Calculations on defect pyrochlore NaTaO3 with r2SCAN yield a calculated band gap of 3.2 eV. In experiments on NaTaO3 (perovskite), the band gap is 4.0 eV (approximate value).

Calculations on Co4Ni3Pd in P-6m2 with OFR2 yield an electronic density of states near the Fermi level (within about 0.2 eV) of 0.981 states/eV per atom, a near-EF spin polarization of -69.03 % and a largest local magnetic moment (spin contribution) of 1.776 μB.

Calculations on TiFeSi2 in Fm-3m (on the lattice of MnFeSi2) with PBEsol yield a net magnetization of 0.5 μB per atom.

Calculations on Zr4N3 in #160 ((0001)-plane biaxial strain: -1.6%) with PBEsol yield a total energy per atom referenced to zero strain of 9.260 meV per atom and a mean in-plane stress (negative in compression) of -7.191 GPa.

Calculations on PbC2O4 in C2/c (+1.6% biaxial strain in the (010) plane, other dimensions held) with HSE06+BSE yield a ground-state direct-exciton binding energy of 1.659 eV and a n_BSE(589 nm) of 2.058.

With HSE06+D3, we obtain for C17H22B10 in #2 (remark: doubtful) a reciprocal of the direction-averaged inverse hole effective mass of 5.638 m₀.

With r2SCAN, we obtain for Pb4HgS3Se2 in #139 a median optical excitation energy of 3.093 eV.

Calculations on Ti2IrPtNi2Ga2 in P-4m2 with HSE06 yield an electronic density of states near the Fermi level (within about 0.2 eV) of 0.561 states/eV per atom.

Calculations on Sc4Ga3Ge in #25 with MACE-MPA-0 (machine-learned potential) yield a lowest optical phonon frequency at Γ (imaginary shown as negative) of 62.86 1/cm.

Calculations on Ta2IrNi8 in C2/m with optPBE-vdW (remark: doubtful: it includes the strain energy of another functional's geometry) yield a formation energy of -0.3 eV/atom.

With PBEsol, we obtain for Ni5Cu7 in #156 an electronic density of states near the Fermi level (within about 0.4 eV) of 0.942 states/eV per atom, a near-EF spin polarization of -33.49 % and a largest local magnetic moment (spin contribution) of 0.447 μB.

With r²SCAN+D3(BJ), we obtain for Sr3Ir7Cu2 in R-3m (at 2.5 GPa) (remark: doubtful) an electronic density of states near the Fermi level (within about 0.4 eV) of 0.869 states/eV per atom.